First-principles data

* 2-atom Re cluster on the bare AlN(10-10) surface, no reaction with the surface: GGA-PBEsol (remark: the same calculation in r2SCAN+rVV10 missed its lab check) E$_{upright}$/heaped − E$_{flat}$ 1.44 eV
* half-monolayer (2×1) phase of O in triply coordinated sites on W(110), N atom (in C6H18HfN3; bonded to 2 C and Hf, and to W of the surface) of the adsorbed product of the step Hf(NMe2)4 → Hf(NMe2)3* + NMe2*, at a coverage of 0.88/nm²: PBEsol ΔSCF on r2SCAN+rVV10 geometries (remark: its lab check passed, but had no case like this; the product may have lower forms) E$_{B}$(N 1s) (E$_{F}$ = 0, calibrated to one experimental line) 398.50 eV
* amorphous gallium zinc oxide with an atomic Ga:Zn ratio of 5:1, Zn atom (bonded to 4 O at 1.92 to 2.00 Å), melt-quench model no. 5, without defects: r²SCAN (remark: such values missed their lab check; a learned potential made the glass; the sign means little, as η is near 1) QCC C_Q for Zn-67 -13.0 MHz, quadrupolar asymmetry parameter η$_{Q}$ 0.97
* CoSi$_{2}$ (cobalt disilicide) (Fm-3m, No. 225), point defect Os$_\text{Si}$: r²SCAN q$_{Bader}$(Os) -0.25 e, Os magnetic moment 0 μ_B, defect relaxation volume 3.8 Å3, minimum Os-Co distance 2.30 Å, minimum Os-Si distance 2.68 Å
* hafnium-doped wurtzite ZnO (2.08% of the cation sites) with 2.08% compensating cation vacancies, cell relaxed to zero stress, single Zn$_{46}$HfO$_{48}$ SQS, all units switched together via the layered hexagonal phase: HSE06 on r2SCAN+rVV10 geometries (remark: not checked against measurements) ferroelectric switching barrier 97.3 meV per formula unit
* Ga$_{3}$AlP$_{4}$ (P-43m, No. 215), point defect Ce$_\text{Al}$, atomically ordered alloy, growth limit most favourable to defect formation, cerium and aluminum chemical potentials of -3.47 and -1.4 eV, respectively, measured from the elements: r2SCAN with HSE06 band edges (remark: the defect may not keep this charge in a larger cell; not checked against measurements) formation energy E$_{f}$ of the defect with charge +2 for a Fermi level at the top of the valence band 3.15 eV, formation energy E$_{f}$ of the defect with charge -2 for a Fermi level at the top of the valence band 8.40 eV
* Rh(CH$_{2}$CHCH$_{2}$)(CO)$_{2}$* on Si-terminated RhSi(011) (MnP prototype, b < a < c) at a preadsorbed I coverage of 7.6 nm⁻², in-plane cell area 1.58 nm²: rev-vdW-DF2 (remark: an adsorbed state may be short-lived) max. Rh-C bond length (adsorbate) 2.21 Å, C–C bond length in the adsorbate 1.41 Å, d(C–O) in the adsorbate 1.15 Å
* SiO$_{2}$ glass of ordinary density modelled by the bond-switching method, reaction Si-O + HBr → Si-Br + H-O of one molecule with one Si-O bond, single typical site: bond length 1.6 Å, Si under attack with 4 O neighbors, departing O with 2 Si neighbors and a bond angle of 155°: r2SCAN+rVV10 (remark: the glass is a bond-switching model; the attacked bond doesn't fully break) calculated band gap E$_{g}$ at Γ for the transition structure 4.33 eV, calculated cell bandgap at the Γ point after the reaction 4.79 eV
* bare Cu(111), C atom (bonded to H, 2 C and Ru; one of 2 alike) of intact adsorbed tricarbonyl(1,3-cyclohexadiene)ruthenium, coverage 1.14 per nm²: r2SCAN ΔSCF on r2SCAN+rVV10 geometries (remark: its lab check passed, but had no case like this; partly dissociated, with a bond stretched by over 18%; at best metastable, as a reacted form is lower) E$_{B}$(C 1s) (E$_{F}$ = 0, calibrated to one experimental line) 284.22 eV
* Cl/Mo(110) at a coverage of 4.8 atoms/nm², recoil ejection of Mo from the surface, Mo kicked along the outward surface normal, bonded to the surface by 10 Mo-Mo and 2 Mo-Cl bonds, 1.82 Å beneath the topmost atom, 0.84 nm² supercell, T = 0 K: RPBE on r2SCAN geometries (remark: the same calculation in r2SCAN missed its lab check on differences between elements' cohesive energies) vertical dissociation energy for removing a neutral molybdenum atom at fixed geometry 6.61 eV
* monoclinic zirconium dioxide (P2$_{1}$/c, No. 14), F$_\text{O}$-Sr$_\text{Zr}$ complex, charge 0, spin 1/2, on the O site with 3 Zr at a mean 2.09 Å, about C1 symmetry, nucleus: Zr with 7 O at 2.04 to 2.31 Å, 3.94 Å from the atom with the most spin: HSE (remark: this charge is never the stable one; the isotropic part is numerically unsure by about 3 MHz; the isotropic part lacks core polarization) ⁹¹Zr isotropic hyperfine coupling constant -8.94 MHz
* decomposition of MoF* to Mo* and F* on the (110) surface of Mo$_{3}$Si, Si-terminated and precovered with 5.9 F per nm², in-plane cell area 1.35 nm²: RPBE//rev-vdW-DF2 (remark: the layer rearranges into a higher form than its reference, and a lower one may exist; the barrier may be too high, as the path starts above the reactants' lowest state) forward activation barrier from the adsorbed reactant 1.31 eV
* SiC (silicon carbide) (F-43m, No. 216), under equibiaxial tensile strain in the (110) plane, relaxed along the normal: GGA-PBEsol mean in-plane true stress σ$_{∥}$ (biaxial ε = 0.8%) 4.40 GPa, mean in-plane true stress σ$_{∥}$ (biaxial ε = 2%) 10.5 GPa, mean in-plane true stress σ$_{∥}$ (biaxial ε = 4%) 19.6 GPa, mean in-plane true stress σ$_{∥}$ (biaxial ε = 6%) 27.2 GPa, mean in-plane true stress σ$_{∥}$ (biaxial ε = 8%) 33.3 GPa, mean in-plane true stress σ$_{∥}$ (biaxial ε = 10%) 38.1 GPa
* amorphous indium gallium oxide with an atomic In:Ga ratio of 2:1, In atom (bonded to 6 O at 2.09 to 2.41 Å), melt-quench model no. 4, without defects: HSE06 on r2SCAN geometries (remark: such values missed their lab check, which had only other elements; a learned potential made the glass) C_Q(¹¹⁵In) -226 MHz
* β-silicon nitride, C$_\text{Si}$-Ti$_\text{Si}$ complex, M$_{tot}$ = 0 μ_B at q = -2, M$_{tot}$ = 1 μ_B at q = -3, metastable state at q = -3: HISS (remark: the spin is unsure; such values missed their lab check) photoluminescence linewidth at 0 K for recombination of a valence-band hole with the defect in charge state -3 0.56 eV
* OH⁻-induced Si-H bond rupture in the SiH$_{2}$(GeH$_{3}$)-H cluster of SiGe, with N(CH$_{3}$)$_{4}$⁺, in water, with 3 extra water molecules treated explicitly, 1 mol L⁻¹ preassembled etchant, via an associative pathway: ωB97M-V/C-PCM//B3LYP-D4 (remark: this method missed its lab check) Gibbs free energy barrier at 25 °C (largest rise from the reactants or any preceding minimum) 58.5 kJ mol⁻¹, log10 of the pseudo-first-order Eyring rate constant per bond in s⁻¹ at 25 °C and 1 mol/L preassociated etchant 2.5
* the reaction Si2H6* → SiH3SiH2* + H* on Si-terminated PtSi(011) (axes b < a < c) precovered with 6.3 Cl per nm², 1.58 nm² cell: rev-vdW-DF2 silicon-hydrogen distance in the activated complex (bond being broken) 1.92 Å, imaginary frequency of the transition state (magnitude, rigid slab) 185 cm-1, q$_{ads}$(TS), net Bader charge 0.33 e, change in forward activation energy on including zero-point energy -0.03 eV
* α-Al$_{2}$O$_{3}$ (0001) (hydroxylated, bridging OH: 15.3 nm⁻²), C atom (in C8H17Cu2N2; bonded to 3 H and C; C-C 1.53 Å; one of 4 alike) of the adsorbed product of the step O-H* + [Cu(iPr-amd)]2 → O-Cu2(iPr-amd)* + HiPr-amd (iPr-amd = N,N'-diisopropylacetamidinato), at a coverage of 0.73/nm²: HSE06 ΔSCF on r2SCAN+rVV10 geometries (remark: its lab check passed, but had no case like this; the product may have lower forms) C 1s core ionization energy (relative to the vacuum level of the surface with no adsorbate, calibrated using one experimental peak) 289.36 eV
* layered hexagonal (held flat) AlN with Mg on 16.7% of the cation sites and Hf on 16.7% of the cation sites, clamped to the wurtzite phase's (0001) plane at +1% biaxial strain, one quasi-random Al32Mg8Hf8N48 cell: r²SCAN (remark: not checked against measurements) a-axis length 3.272 Å, lattice constant c 4.477 Å
* amorphous In$_{2}$O$_{3}$ (a-In$_{2}$O$_{3}$), In atom (bonded to 6 O at 2.10 to 2.35 Å), melt-quench model no. 6, without defects: r²SCAN (remark: such values missed their lab check, which had only other elements; a learned potential made the glass) C_Q(¹¹⁵In) 173 MHz, quadrupolar asymmetry parameter η$_{Q}$ 0.55
* heavily tin-doped AlN (P63mc, 6.25% of the aluminum replaced, 3.0×10²¹ dopant atoms/cm³), neutral dopants arranged periodically, fixed undoped r2SCAN cell, without spin-orbit interaction: TASK on r2SCAN geometries (remark: not checked against measurements; its carriers are neither clearly free nor bound) calculated mean in-gap impurity-band position ⟨E$_{IB}$⟩ − E$_{VBM}$ (minority spin) 5.15 eV, calculated minimum energy E$_{min}$ of the impurity-derived minority-spin gap states (vs. VBM) 4.42 eV, calculated in-gap impurity band (IB) upper edge for minority spin (VBM = 0) 5.49 eV, fractional occupancy of the in-gap impurity band in the minority-spin channel 1 %, fraction of the minority-spin in-gap impurity band localized on Sn 32 %, degree of localisation of the minority-spin in-gap impurity band on the atoms neighbouring Sn 54 %
* NiCl on Ni/Si-terminated NiSi(111) with 5.2 preadsorbed I atoms/nm², in-plane cell area 1.16 nm²: r2SCAN+rVV10//rev-vdW-DF2 (remark: the same calculation in rev-vdW-DF2 missed its lab check on clean surfaces; the layer rearranges into a higher form than its reference, and a lower one may exist) energy of formation from Ni(s), HCl(g) and H$_{2}$(g) -1.42 eV, ΔΔE_ads vs. clean surface (positive = weaker binding) 0.63 eV
* zircon-type hafnium silicate, point defect Zr$_\text{Si}$: r²SCAN (remark: this charge state isn't settled) Bader charge of the Zr atom in charge state +3 2.58 e, Bader charge of the Zr atom in charge state 0 2.54 e, Bader charge of the Zr atom in charge state -2 2.29 e, Bader charge of the Zr atom in charge state -4 1.71 e
* initially clean Ag(111) after adsorption of 1.2 H atoms per nm², reaction H(g) → H(surface), surface area of 0.86 nm² per cell: r2SCAN+rVV10 (remark: this method missed its lab check) mean reaction energy between zero coverage and this coverage -2.25 eV
* clean, distorted cubic TaN(100) surface, surface Ta atom (bonded to 4 N, and to C of the adsorbate; 0.7 Å below the adsorbate-free surface's top heavy atom; one of 2 alike) beside reacted CF (split into C (on N and Ta) and F (on Ta)), at a coverage of 0.65/nm²: r2SCAN ΔSCF on r2SCAN+rVV10 geometries (remark: its lab check passed, but had no case like this; the thin slab distorts; the surface is metastable, as it has a lower form; the slab is probably too thin, so it may be 0.4 eV off; other products may be lower) binding energy offset of the tantalum 4f7/2 photoemission peak from the substrate's own peak -0.38 eV, initial-state contribution to the Ta 4f7/2 core-level shift relative to the substrate peak -0.52 eV, final-state relaxation term in BE(Ta 4f7/2) − BE(substrate Ta 4f7/2) 0.14 eV
* elementary step N(CH$_{3}$)$_{2}$* → CH$_{3}$NCH$_{2}$* + H* on the Si-terminated (10-12) surface of NbSi$_{2}$ at a preadsorbed Si coverage of 13.7 nm⁻², in-plane cell area 1.53 nm²: r2SCAN+rVV10//rev-vdW-DF2 (remark: the same calculation in rev-vdW-DF2 missed its lab check on clean surfaces' barriers; the surface itself rearranges; the layer rearranges into a lower form than its reference; the layer has a lower arrangement that the search missed) reverse barrier height, E$_{b}$,rev, from products at infinite separation on the surface 1.39 eV
* beta-Ga2O3 (C2/m), Cd on Ga's site, charge 0, spin 1/2, on the Ga site with 6 O at a mean 2.00 Å, about C1 symmetry, nucleus: O with 3 Ga at 1.86 to 2.07 Å and 1 Cd at 2.21 Å, 4.35 Å from the atom with the most spin: HSE N$_{p}$↑ − N$_{p}$↓ in the atom's PAW sphere 0.098 electrons
* reaction N2* → 2 N* on Al-terminated D023-ZrAl3(110): optB88-vdW//rev-vdW-DF2 (remark: the same calculation in rev-vdW-DF2 missed its lab check) forward activation barrier from the adsorbed reactant 0.23 eV, apparent activation energy relative to the gas-phase reactant -0.57 eV
* ZnO (zinc oxide), point defect Re$_\text{Zn}$, charge +2, spin 3/2, about Cs symmetry, nucleus: Zn with 4 O at 1.96 to 2.07 Å, 3.47 Å from the atom with the most spin, mean of 2 alike: r2SCAN on HSE06 geometries (remark: the isotropic part lacks core polarization) a$_{iso}$(⁶⁷Zn) 5.18 MHz, ⁶⁷Zn dipolar hyperfine coupling T (A∥ = a$_{iso}$ + 2T) 0.29 MHz
* amorphous gallium zinc oxide with an atomic Ga:Zn ratio of 1:1, O atom (neighbours Ga at 1.83 Å (which has 4 O), Ga at 1.83 Å (4 O), Zn at 2.05 Å (5 O)), quenched sample no. 1, free of defects, convolved with a 1 eV broadening function, energies calibrated on the observed peak of ZnO: LAK with a full core hole on r2SCAN geometries (remark: not checked against measurements; a learned potential made the glass) O K-edge absorption cross section at the 1st of 3 peaks 1.17 Mb, oxygen K-edge photoabsorption cross section at peak 2 of 3 0.77 Mb, σ$_{peak}$ (O K-edge XAS, peak 3 of 3) 0.57 Mb
* ferroelectric o-phase (Pca21) Hf$_{0.5}$Zr$_{0.5}$O$_{2}$ (001) layer between two grounded Ti-terminated TiN (111) contacts, 8 cation planes thick, ordered alloy, rock-salt TiN strained to fit the film, abrupt single-domain model, polarization counted from cubic fluorite, with 1/2 O removed and 1/2 N added for each outermost cation at its top interface, polarized away from the top interface: PBEsol on r2SCAN+rVV10 geometries (remark: not checked against measurements; the film became distorted at an interface; the reference film became distorted at an interface) change in electron barrier height at the top interface relative to the stoichiometric interface 0.18 eV
* h-boron nitride (P6$_{3}$/mmc, No. 194), C$_\text{B}$-N$_\text{B}$ complex, at the measured lattice, charge -1, atom: C with 3 N at 1.28 to 1.42 Å, part of the defect: r²SCAN QTAIM atomic charge of C in the ground state 1.58 e